Calculated properties

At the r²SCAN ΔSCF on r²SCAN+rVV10 geometries level, a Si atom (bonded to H and 3 N) of intact adsorbed SiH(NMe2)3 on bare, unpassivated (110) RuAl (areal coverage of 1.00 per square nanometer) (remark: not checked against measurements; at best metastable, as a reacted form is lower; the hole is probably overscreened in this small cell) shows a core-level Si 2p3/2 binding-energy shift (relative to Si bonded to H and 3 N in gaseous SiH(NMe2)3, after adding the adsorbate-free surface's work function) of 0.52 eV and a final-state (screening) part of the Si 2p3/2 shift (relative to Si bonded to H and 3 N in gaseous SiH(NMe2)3, after adding the adsorbate-free surface's work function) of -1.96 eV. At the rev-vdW-DF2//r²SCAN+rVV10 level, the reaction N-H* + Ru(PhEt)(Et-chd) → N-Ru(Et-chd)(PhEt·H)* (Ru(PhEt)(Et-chd) = (1-ethyl-1,4-cyclohexadiene)(ethylbenzene)ruthenium) on amorphous Si₃N₄ surface with 4.3 NH₂ nm⁻² and 4.3 NH nm⁻² (A = 1.16 nm² per cell) (remark: not checked against measurements; its edge-sharing tetrahedra may be unusually reactive; one patch of a glass that a learned potential made; the reference surface relaxed to a lower form; the slab has a lower form) shows a reaction energy (from the separated reactants to the adsorbed products) of 0.31 eV. According to HSE06 on r²SCAN geometries, an O atom (bonded to 1 In and 3 Zn; 2.91 Å from the defect) at interstitial H (charge -1; as H on metal; nearest metals Zn at 1.7 Å, Ga at 1.8 Å, Zn at 2.2 Å, Ga at 2.9 Å and Ga at 3.1 Å) in InGaZnO₄ (amorphous, low density, 5.53 g/cm³) (remark: such values missed their lab check; a learned potential made the glass; usually not the lowest form at this charge; the sign means little, as η is near 1) has a quadrupole coupling C_Q of ¹⁷O of -1.81 MHz. According to HSE06 on r²SCAN geometries, an O atom (bonded to 4 In; 3.27 Å from the defect) at an O vacancy holding one H (charge +1; as H on metal; the missing O was bonded to 2 In and 1 Ga; nearest metals In at 2.0 Å, In at 2.2 Å, Ga at 2.9 Å, In at 3.3 Å and In at 3.9 Å) in amorphous oxide with a metal composition of In:Ga:Zn = 4:1:1 (remark: such values missed their lab check; a learned potential made the glass; includes a lasting rearrangement of the glass) has a quadrupole coupling C_Q of ¹⁷O of 2.77 MHz. At the DFT (r2SCAN) level, an O atom (bonded to 1 In, 1 Ga and 1 Zn; 3.06 Å from the defect) at an O vacancy (charge +2; the missing O was bonded to 2 In and 2 Zn; nearest metals Zn at 2.2 Å, Zn at 2.7 Å, In at 2.9 Å, Ga at 3.1 Å and Ga at 3.1 Å) in amorphous oxide with a metal composition of In:Ga:Zn = 3:1:1 (remark: such values missed their lab check; a learned potential made the glass) shows a quadrupole coupling C_Q of ¹⁷O of 4.74 MHz and a field-gradient asymmetry η of 0.52. At the hybrid DFT (HSE06) level, the germanium-germanium pair (Ge_Si–Ge_Si) in alpha-quartz SiO₂ (charge -1, spin 1/2, about C1 symmetry, nucleus: Ge with 4 O at 1.79 to 1.92 Å, part of the defect and with the most spin) (remark: this charge is never the stable one; the sign means little, as η is near 1) shows a quadrupole coupling eQVzz/h of ⁷³Ge of -31.8 MHz and a field-gradient asymmetry η of 0.98. At the rev-vdW-DF2 level, Ti(NH)Cl adsorbed on the N/Ti-terminated TiN(100) surface shows a N-H bond length within the adsorbate of 1.02 Å. At the transition-state theory on ωB97M-V//r²SCAN+rVV10 level, the reaction O-H* + Hf(NMe2)4 → O-Hf(NMe2)3* + HNMe2 (Hf(NMe2)4 = tetrakis(dimethylamido)hafnium) at a full inhibitor layer of trimethoxy(propyl)silane (bound by Si(nPr)(OMe)3 + H* → SiC5H13O2* + CH4O; 1.6 per nm²), less one molecule per cell, on a-Ta₂O₅ (4.7 OH/nm²) (lateral cell area 1.27 nm², under 10 Pa of gas) (remark: not checked against measurements; a higher saddle may lie on the way; an unconfirmed saddle; one patch of a glass that a learned potential made; the slab has a lower form; with estimated vibrations) shows a log10 of the net rate per site in s⁻¹, ignoring competing reactions (150 °C) of 4.1, a log10 of the net rate per site in s⁻¹, ignoring competing reactions (250 °C) of 3.4 and a log10 of the net rate per site in s⁻¹, ignoring competing reactions (350 °C) of 1.9.